## amorphous Ga–Ge–Sb–S (20 at.% Ga, 20 at.% Ge, 30 at.% Sb and 30 at.% S)
r²SCAN with HSE06's shift results
remark: a learned potential made the glass
n(1550 nm): 4.291

## amorphous As₀.₁₈Sb₀.₃₃Se₀.₄₉
r²SCAN with HSE06's shift results
remark: a learned potential made the glass
n(1550 nm): 3.527

## amorphous Ga₀.₂₅Ge₀.₁Se₀.₆₅
r²SCAN with HSE06's shift results
remark: a learned potential made the glass
n(1550 nm): 2.557

## amorphous Ge–Se–S (10 at.% Ge, 50 at.% Se and 40 at.% S)
r²SCAN with HSE06's shift results
remark: a learned potential made the glass
n(1550 nm): 2.318

## amorphous Ga₀.₀₉Si₀.₃₆As₀.₂₂Se₀.₃₃
r²SCAN with HSE06's shift results
remark: a learned potential made the glass
n(1550 nm): 2.900

## amorphous Sb₀.₄₉Se₀.₂₄S₀.₂₇
r²SCAN with HSE06's shift results
remark: a learned potential made the glass
n(1550 nm): 3.437

## amorphous Ge39Si11S50
r²SCAN with HSE06's shift results
remark: a learned potential made the glass
n(1550 nm): 2.890

## amorphous Ga₀.₃As₀.₁₅Se₀.₅₅
r²SCAN with HSE06's shift results
remark: a learned potential made the glass
n(1550 nm): 2.671

## amorphous Si₀.₀₆Te₀.₂₂Se₀.₇₂
r²SCAN with HSE06's shift results
remark: a learned potential made the glass
n(1550 nm): 3.017

## amorphous Si₀.₂₅Sb₀.₁₅Se₀.₆
r²SCAN with HSE06's shift results
remark: a learned potential made the glass
n(1550 nm): 2.468

## amorphous Ge₀.₂₁Te₀.₂₉Se₀.₅
r²SCAN with HSE06's shift results
remark: a learned potential made the glass
n(1550 nm): 2.897

## amorphous Ge₀.₁₃Te₀.₃₂Se₀.₅₅
r²SCAN with HSE06's shift results
remark: a learned potential made the glass
n(1550 nm): 3.224

## amorphous Ge₀.₁₆Te₀.₅S₀.₃₄
r²SCAN with HSE06's shift results
remark: a learned potential made the glass
n(1550 nm): 3.483

## amorphous Sn₀.₀₅As₀.₅Te₀.₄₅
r²SCAN with HSE06's shift results
remark: a learned potential made the glass
n(1550 nm): 4.600

## amorphous Ag₀.₂₁Te₀.₇Se₀.₀₉
r²SCAN with HSE06's shift results
remark: a learned potential made the glass
n(1550 nm): 5.414

## amorphous Si₀.₃₇As₀.₀₆Te₀.₅₇
r²SCAN with HSE06's shift results
remark: a learned potential made the glass
n(1550 nm): 3.072

## amorphous Sb₀.₀₅Te₀.₄₇Se₀.₄₈
r²SCAN with HSE06's shift results
remark: a learned potential made the glass
n(1550 nm): 4.239

## amorphous Ge₀.₁₁Te₀.₈₉
r²SCAN with HSE06's shift results
remark: a learned potential made the glass
n(1550 nm): 4.910

## amorphous As₀.₄Sb₀.₂₅Se₀.₃₅
r²SCAN with HSE06's shift results
remark: a learned potential made the glass
n(1550 nm): 3.686

## amorphous Ga–Ge–Se (30 at.% Ga, 20 at.% Ge and 50 at.% Se)
r²SCAN with HSE06's shift results
remark: a learned potential made the glass
n(1550 nm): 3.148

## amorphous As36Sb20Ge14Te30
r²SCAN with HSE06's shift results
remark: a learned potential made the glass
n(1550 nm): 4.769

## amorphous Sb32Si7Te61
r²SCAN with HSE06's shift results
remark: a learned potential made the glass
n(1550 nm): 4.475

## amorphous Sb–S (60 at.% Sb and 40 at.% S)
r²SCAN with HSE06's shift results
remark: a learned potential made the glass
n(1550 nm): 4.205

## amorphous Ge₀.₃₅As₀.₁₅Sb₀.₁₃Te₀.₃₇
r²SCAN with HSE06's shift results
remark: a learned potential made the glass
n(1550 nm): 4.915

## amorphous Si₀.₁₈Te₀.₆₉Se₀.₁₃
r²SCAN with HSE06's shift results
remark: a learned potential made the glass
n(1550 nm): 3.721

## amorphous Si₀.₁₆Sb₀.₅₂Te₀.₃₂
r²SCAN with HSE06's shift results
remark: a learned potential made the glass
n(1550 nm): 5.106

## amorphous Ag₀.₁Ge₀.₁₇S₀.₇₃
r²SCAN with HSE06's shift results
remark: a learned potential made the glass
n(1550 nm): 2.361

## amorphous Ge₀.₁₂Si₀.₁₅Te₀.₃₈Se₀.₃₅
r²SCAN with HSE06's shift results
remark: a learned potential made the glass
n(1550 nm): 2.920